Rh(111) (clean surface), surface Rh atom (bonded to 9 Rh, and to Mo of the adsorbate; 0.1 Å below the adsorbate-free surface's top heavy atom) beside the adsorbed product of the step MoCl5 → MoCl4* + Cl*, adsorbate coverage of 1.01 per nm²
functional: PBEsol ΔSCF on r2SCAN+rVV10 geometries
remark: its lab check passed, but had no case like this; the product may have lower forms
Fermi-referenced Rh 3d5/2 XPS binding energy calibrated to a single measured peak: 307.29 eV
Rh 3d5/2 core-level shift with respect to the substrate line: 0.08 eV